First-principles data

HSE06 + SOC run on B₂Ba₂MgO₆ (R3̄m, no. 166), electrons as charge carriers finished: Seebeck coefficient at 900 K (doping 1e+18 per cm³) = -719 μV/K, Seebeck coefficient at 900 K (doping 1e+19 per cm³) = -521 μV/K, Seebeck coefficient at 900 K (doping 1e+20 per cm³) = -326 μV/K, Seebeck coefficient at 900 K (doping 1e+21 per cm³) = -150 μV/K
r²SCAN + SOC run on FeMn (P4/mmm, no. 123) finished: orbital moments (spins along c, Mn) = 0.005 μB, orbital moments (spins along c, Fe) = 0.046 μB, orbital moments (spins along a, Mn) = 0.009 μB, orbital moments (spins along a, Fe) = 0.047 μB
r2SCAN run on RhSi (Pnma, no. 62) finished: thermal expansion at 300 K (b) = 19.8 ppm/K, thermal expansion at 300 K (c) = -0.7 ppm/K
HSE06 run on orthoenstatite MgO₃Si, electrons as charge carriers finished: highest power factor over relaxation time (600 K) = 7.8 ×10¹⁰ W/(m K² s), highest power factor over relaxation time (900 K) = 14 ×10¹⁰ W/(m K² s)
r²SCAN+rVV10 run on bilayer with GeBi₂Te₄ on top of WSe₂ finished: interface dipole = 0.017 eV
r2SCAN run on AlCr₂Mn (F4̄3m, no. 216) finished: magnetisation = 0.80 T, spin polarisation at Fermi level = 50 %
r²SCAN+rVV10 run on Na2ZnSn2S6 (Fdd2) finished: rms displacement along one axis at 298 K (Na) = 0.212 Å, rms displacement along one axis at 298 K (Zn) = 0.131 Å, rms displacement along one axis at 298 K (Sn) = 0.122 Å, rms displacement along one axis at 298 K (S) = 0.137 Å
r2SCAN run on Ca4IrPd (C2/c) finished: field gradient Vzz (Ir) = -32.1 ×10²¹ V/m², field gradient's asymmetry (Ir) = 0.23, quadrupole coupling size (Ir) = 633 MHz, highest NQR line (Ir) = 319 MHz
r²SCAN with HSE06 band edges run on FOY (P2₁/c, no. 14), O_{F} center, optimal growth conditions for forming the defect finished: formation energy with Fermi level at valence band top (charge 0) = 1.62 eV, formation energy with Fermi level at valence band top (charge -1) = 2.97 eV
r²SCAN with HSE06 band edges run on BaNbO₆Sb (P3̄1c, no. 163), Nb_{Sb} center, optimal growth conditions for forming the defect (remark: Its formation energy is below zero at every Fermi level, so either the crystal takes up this defect in bulk, or a competing phase that would limit it isn't listed) finished: formation energy with Fermi level at valence band top (charge 0) = -0.40 eV
r²SCAN+rVV10 run on CCoLa₄ (P2/m, no. 10) finished: plasma frequency = 1.64 eV, rms Fermi velocity = 2.52 ×10⁵ m/s, resistivity times mean free path = 49.6 ×10⁻¹⁶ Ω m², lowest plasma frequency = 1.20 eV, highest plasma frequency = 2.17 eV, resistivity times mean free path along best axis = 30.0 ×10⁻¹⁶ Ω m²
r²SCAN + SOC run on CuO₂₀Ru₄Sr₁₀ (I4/m, no. 87) finished: orbital moments (spins along c, Cu) = 0.005 μB, orbital moments (spins along c, Ru) = 0.016 μB, orbital moments (spins along [1 0.57 0], Cu) = 0.069 μB, orbital moments (spins along [1 0.57 0], Ru) = 0.024 μB